{"compound": "Nb3WMo2", "space_group": "Imma", "method": "HSE06", "calculated E_g [eV]": 0.00}
{"compound": "NbMo2S5Se", "space_group": "Cm", "system": "two-dimensional (2D) nanosheet, number of layers: 1", "method": "LDA", "calculated E_g [eV]": 0.00}